When BaPt₂As₂ (barium platinum arsenide) (space group C2/m) is calculated with r2SCAN meta-GGA, the formation energy is -0.82 eV/atom. We ran r2SCAN meta-GGA on Zr₄MoIr₃ intermetallic (space group I4/mmm) and found that its computed band gap is 0.00 eV. When Rb₃ScCr₂Se₆ (rubidium scandium chromium selenide) (space group C2/m) is calculated with r²SCAN + SOC, the magnetic anisotropy constant is 0.014 MJ/m³, the magnetic anisotropy energy is 0.013 meV per magnetic atom and the spin magnetisation is 0.23 T. We ran HSE06 hybrid DFT on ordered BaSe₀.₂₅S₀.₇₅ (space group P2/m) and found that its computed least direct gap is 2.69 eV and its computed band gap with spin-orbit coupling is 2.67 eV. We ran r2SCAN meta-GGA on Ti2PtCu (space group P21/m) and found that its mean Bader basin volume (Ti) is 10.5 Å³, its mean Bader basin volume (Pt) is 23.6 Å³ and its mean Bader basin volume (Cu) is 14.8 Å³. We ran r²SCAN+U on Ca₃CeTi₄O₁₂ (calcium cerium titanium oxide) (space group Pm) and found that its spin polarisation at Fermi level is -98 %. When Ba₂Au₃Bi₅ intermetallic (space group Ibam) is calculated with r²SCAN+rVV10, the states at the Fermi level per eV per atom of its element (Ba 5d) is 0.36, the states at the Fermi level per eV per atom of its element (Au 5d) is 0.12, the states at the Fermi level per eV per atom of its element (Bi 6s) is 0.037 and the states at the Fermi level per eV per atom of its element (Bi 6p) is 0.60. When KLiTlI3 (space group P21/m) is calculated with r²SCAN+rVV10, the band centre from the valence band top (filled shells, I 5p) is -1.47 eV. We ran r²SCAN+rVV10 on NaSbBr₂Cl₄ (space group P4₂/m) and found that its field gradient Vzz (Na) is 0.37 ×10²¹ V/m², its field gradient's asymmetry (Na) is 0.00, its quadrupole coupling size (Na) is 0.940 MHz, its highest NQR line (Na) is 0.470 MHz, its field gradient Vzz (Sb) is -3.45 ×10²¹ V/m² and its field gradient's asymmetry (Sb) is 0.00. When Mg₅Pt₆Zn intermetallic (space group Cmmm) is calculated with r2SCAN meta-GGA, the formation energy is -0.87 eV/atom. When Ba₄RuIr₂O₁₀ (barium ruthenium iridium oxide) (space group Cmc2₁) is calculated with r2SCAN meta-GGA, the electron density of states mass is 9.0 m_e, the effective density of conduction states at 300 K is 6.7e+20 per cm³, the distance to the next conduction band of its spin is 0.00 eV, the distance to the conduction bottom of the other spin is 0.22 eV, the hole mass is 3.5 m_e and the hole density of states mass is 5.6 m_e. We ran r2SCAN meta-GGA on AlAsO₄ (space group Cmcm) and found that its electrons per atom (filled shells, Al 3p) is 0.7, its band centre from the valence band top (filled shells, Al 3p) is -4.79 eV, its electrons per atom (filled shells, As 4s) is 0.6, its band centre from the valence band top (filled shells, As 4s) is -9.32 eV, its electrons per atom (filled shells, As 4p) is 1.2 and its band centre from the valence band top (filled shells, As 4p) is -5.42 eV.